r2SCAN meta-GGA gives LaCu$_3$O$_6$ (P2$_1$/c) a net magnetic moment μ of 0.00 μB per atom.